Simulation summary

We ran r²SCAN+rVV10 on a Cl atom (in Cl2Si2; bonded to Si; one of 2 alike) of reacted Si2Cl6 (split into Cl2Si2 (on Si and Ti), 3 × Cl (on Ti) and Cl (on Si and Ti)) on clean C54 TiSi₂(001) surface (0.64 nm⁻² coverage) (remark: the thin slab distorts; the surface is metastable, as it has a lower form; other products may be lower) and found that its bond distance R(Cl–Si) is 2.06 Å and its vertical position with respect to the top non-H surface atom prior to adsorption is 3.6 Å.

We ran r²SCAN+rVV10 on a Cl atom (bonded to Si, and to Al of the surface) of intact adsorbed SiH2Cl2 on Al₂O₃ (amorphous, 7.2 surface F per nm²) (0.90 nm⁻² coverage) (remark: one small patch, and a learned potential made the glass; the surface is metastable, as it has a lower form) and found that its bond distance R(Cl–Si) is 2.13 Å, its Cl(adsorbate)-Al(surface) bond distance is 2.52 Å and its vertical position with respect to the top non-H surface atom prior to adsorption is 0.6 Å.

We ran r²SCAN+rVV10 on a Cl atom (bonded to Si, and to Ru of the surface) of intact adsorbed SiMe2Cl2 on Ru(0001), with a quarter layer of O in hcp hollows (2×2) (coverage 0.99 per nm²) (remark: at best metastable, as a reacted form is lower) and found that its bond distance R(Cl–Si) is 2.13 Å, its Cl(adsorbate)-Ru(surface) bond distance is 2.56 Å and its vertical position with respect to the top non-H surface atom prior to adsorption is 1.4 Å.

We ran r²SCAN+rVV10 on a Cl atom (in Cl2HSi; bonded to Si, and to Zn of the surface) of reacted SiHCl3 (split into Cl2HSi (on O and Zn) and Cl (on Ga)) on clean amorphous InGaZnO₄ (0.86 nm⁻² coverage) (remark: one small patch, and a learned potential made the glass; other products may be lower) and found that its bond distance R(Cl–Si) is 2.16 Å, its Cl(adsorbate)-Zn(surface) bond distance is 2.42 Å and its vertical position with respect to the top non-H surface atom prior to adsorption is 0.5 Å.